Crystal	Space group	Case	Functional	Remark	Relative energy ΔE with respect to the most favorable terrace site [eV]
elemental ruthenium	P6₃/mmc, hexagonal	B atom adsorption on the (0001) surface, unreconstructed (011̄9) vicinal with alternating A/B steps and terraces 10.5 Å wide on average, close-packed B-type step with triangular microfacet, B coverage one per 8.1 Å of step length, step-site B in an hcp hollow coordinated to 1 foot Ru and 2 terrace Ru	PBEsol	not checked against measurements	-0.27